DFT results

Within DFT-PBEsol, SnZn₄Se₅ [I4/mmm] (at 5 GPa) is found to have a DOS within ~0.2 eV of E_F of 0.204 states/eV per atom.